Simulation summary

compound & space group & theory & E$_{form}$ [eV atom⁻¹] \\
\hline
trigonal Ra$_3$Cm$_2$MoO$_9$ & P-3m1 & r2SCAN meta-GGA & -2.98 \\
tetragonal Al$_2$Pt$_9$Ta & P4/mmm & r2SCAN meta-GGA & -0.76 \\
orthorhombic Al$_3$Ir$_2$NiScTi$_2$ & Amm2 & r2SCAN meta-GGA & -0.85 \\
CuGa & C2/m & r2SCAN meta-GGA & -0.06 \\
Li5MnOF5 & P-6m2 & r²SCAN+U & -2.92 \\
monoclinic GePd$_2$Sn & P2$_1$/m & r2SCAN meta-GGA & -0.45 \\
rhombohedral O$_6$PbY$_3$ & R-3 & r2SCAN meta-GGA & -3.12 \\
tetragonal NpO$_4$Tl$_2$ & I4/mmm & r2SCAN meta-GGA & -2.13 \\